Crystal	Symmetry	System	Method	Remark	Result	lab value
MoNbS4	P-6m2	indium at the niobium position (In_Nb), site fraction 1/4	PBE+D3(BJ)	-	ΔE_sub 4.27 eV	-
SrCd	Pm-3m	-	DFT (PBEsol)	-	density of electronic states g(E) within roughly 0.4 eV on either side of the Fermi level 0.712 states/eV per atom	-
BiSbSTe2	R3m	freestanding sheet, 3-layer-thick film	PBE+D3(BJ)	doubtful	EA 4.02 eV	-
orthorhombic SiSe2	Ibam	neutral selenium self-interstitial (Se_i), biaxial ε_∥ = +1.5% on (100), 36 atoms/cell	rev-vdW-DF2	-	largest atomic shift in the host crystal 0.906 Å	-
Sn3TeSe5	-	sheet	revPBE	doubtful	EA 5.23 eV	-
TiMoN2	P-6m2	(11-20) surface, 8.6 Å film	DFT (PBE)	doubtful: it includes the strain energy of another functional's geometry	surface energy per unit area 2.09 J/m2	-
Fe2Li2PAs	P4mm	-	DFT (PBEsol)	-	elastic constant C33 115.7 GPa; elastic constant C44 32.41 GPa	-
PbSbAsO6	P312	(11-20) surface, 5.1 Å film	DFT-LDA	-	EA 4.27 eV	-
Si4C3Ge	Amm2	neutral interstitial copper atom (Cu_i), pure-element reservoirs, 32-atom supercell	DFT (PBEsol)	-	defect formation energy 2.40 eV	-
AgNaTiO3	C2/c	-	DFT (PBEsol)	-	calculated density 4.761 g cm⁻³; average distance from each atom to its closest neighbor 2.031 Å; a 5.577 Å; b 11.14 Å; unit-cell parameter c 5.179 Å; lattice angle β of the conventional cell 100.5 °	-
ScGe2SbS5	P3m1	freestanding sheet, 2-layer-thick film	rev-vdW-DF2	-	average distance from each atom to its closest neighbor 2.640 Å; vertical height h between the lowest and highest atoms 27.81 Å; average layer-to-layer distance 15.34 Å	-
VZr2C3	Immm	-	r2SCAN meta-GGA	-	density of electronic states g(E) within roughly 0.4 eV on either side of the Fermi level 0.327 states/eV per atom	-
In2GeSiO7	Cm	neutral O vacancy (site 2 of 5), 33-atom cell, from the pure elements	DFT-LDA	-	defect formation energy 3.76 eV	-
InScGe2Sb2Te8	R3m	-	DFT-LDA	doubtful: it includes the strain energy of another functional's geometry	mixing energy relative to ScGeSbTe4 and InGeSbTe4 in the R3m structure 4.023 meV atom⁻¹	-
Fe6AlAsN2	I-42m	(100) surface, 10.4 Å film	DFT (PBE)	-	surface energy per unit area 1.71 J/m2	-
AlGa2P2As(11-20) surface	P3m1	thickness t = 3.9 Å	HSE06@PBE	-	computed direct gap E_g,dir 2.810 eV	-
ZnSnSe2	R3m	-	HSE06 hybrid DFT	doubtful: the step to a band edge, which was taken from another method's bands, may not hold here	computed E_g 0.75 eV	-
TiSi6C7	R3m	-	SevenNet-0+D3(BJ) (machine-learned potential)	-	ΔE_f -0.31 eV per atom	-
wurtzite BN(10-10) surface	-	thickness t = 13.2 Å	DFT (PBEsol)	-	EA 2.71 eV	BN (cubic, F-43m): electron affinity -0.3 eV
ScCu2InO4	P-3m1	neutral In-on-Sc antisite, 32-atom cell	DFT (PBEsol)	-	computed widest DOS gap near the Fermi level E_F 0.768 eV; computed electronic gap between occupied and empty levels 0.768 eV	-
iridarsenite (IrAs2)	-	(001)-oriented surface, thickness t = 8.5 Å	DFT (PBE)	doubtful: it includes the strain energy of another functional's geometry	surface energy per unit area 1.22 J/m2	-
Al3InO6	R3	lead at the indium position (Pb_In), site fraction 1/4	DFT (PBEsol)	-	total spin moment per cell 0.924 Bohr magnetons; maximum local spin moment 0.239 Bohr magnetons	-
CuAu-I AlInAs2	-	neutral arsenic vacancy (V_As), 32-atom supercell	DFT (PBEsol)	-	avg. 1NN radial relaxation around the defect (+ outward, − inward) -0.202 Å; largest atomic shift in the host crystal 0.562 Å	-
Ga2AlP3(100) surface	Cmc2_1	thickness t = 11.6 Å	DFT (PBE)	-	average distance from each atom to its closest neighbor 2.352 Å; distance between the top and bottom atomic planes of the slab 10.04 Å; minimum interatomic distance 2.315 Å	-
RbAsF6(11-20) surface	R-3	thickness t = 11.7 Å	DFT (PBE)	-	average distance from each atom to its closest neighbor 1.931 Å; distance between the top and bottom atomic planes of the slab 10.54 Å; minimum interatomic distance 1.763 Å	-
SbSI	Pnma	-	PET-MAD-S 1.6+D3(BJ) (machine-learned potential)	-	ΔE_f -0.54 eV per atom	SbSI (phase not stated): formation enthalpy -25.4 kcal/mol (vapour pressure measurement)
Cu2Al3	C2/m	(010) surface, 8.7 Å film	DFT (PBEsol)	-	vacuum work function 4.17 eV	-
CrMoSi2	P2_1	-	RPBE	doubtful: it includes the strain energy of another functional's geometry	ΔE_f -0.22 eV per atom	-
Zn2CaSb2	P-3m1	-	LAK	doubtful: the cell isn't fully relaxed	density of electronic states g(E) within roughly 0.4 eV on either side of the Fermi level 0.027 states/eV per atom	-
L10 CoPt	P4/mmm	-	PET-OMat-S (machine-learned potential)	-	ΔE_f -0.09 eV per atom	-
PdTeSe	P3m1	Br substituting for Se, 1 in 9	DFT-LDA	doubtful: it includes the strain energy of another functional's geometry	ΔE_sub -0.16 eV	-
SnSiO4	Cmmm	(010) surface, 9.7 Å film	DFT-LDA	-	EA 5.99 eV	-